Computed values

formula; symmetry; functional; result
BaLa(BO3)2; R-3; r2SCAN; "Curie transition temperature 48 K; magnetic transition temperature from mean-field theory (MFT) 137 K; Weiss temperature 137 K; total magnon bandwidth W_mag 625 meV; spin-wave stiffness coefficient 441 meV Å²; exchange stiffness A 1.1 pJ/m"
Ag2Cl8KMo; #2; r2SCAN; "Curie transition temperature 84 K; magnetic transition temperature from mean-field theory (MFT) 106 K; Weiss temperature 106 K; total magnon bandwidth W_mag 88 meV; spin-wave stiffness coefficient 556 meV Å²; exchange stiffness A 0.76 pJ/m"
CsF6Ni2; #227; r2SCAN; "Curie transition temperature 230 K; magnetic transition temperature from mean-field theory (MFT) 312 K; Weiss temperature 312 K; total magnon bandwidth W_mag 152 meV; spin-wave stiffness coefficient 333 meV Å²; exchange stiffness A 3.1 pJ/m"
HfMnP; Pnma; r2SCAN; "Curie transition temperature 525 K; magnetic transition temperature from mean-field theory (MFT) 740 K; Weiss temperature 740 K; spin-wave stiffness coefficient 473 meV Å²; exchange stiffness A 9.1 pJ/m"
Sr2RhZrO6; Fm-3m; r2SCAN; "Curie transition temperature 229 K; magnetic transition temperature from mean-field theory (MFT) 319 K; Weiss temperature 319 K; spin-wave stiffness coefficient 526 meV Å²; exchange stiffness A 1.6 pJ/m"
Fe4MgNiO8; #12; r2SCAN; "Curie transition temperature 714 K; magnetic transition temperature from mean-field theory (MFT) 992 K; Weiss temperature -1100 K; total magnon bandwidth W_mag 145 meV; spin-wave stiffness coefficient 2090 meV Å²; exchange stiffness A 11 pJ/m"
Cr2W3; #123; r2SCAN; "Curie transition temperature 99 K; magnetic transition temperature from mean-field theory (MFT) 106 K; Weiss temperature 106 K; total magnon bandwidth W_mag 251 meV"
AlIrTiV; #216; r2SCAN; "Curie transition temperature 440 K; magnetic transition temperature from mean-field theory (MFT) 603 K; Weiss temperature 603 K; spin-wave stiffness coefficient 279 meV Å²; exchange stiffness A 5.8 pJ/m"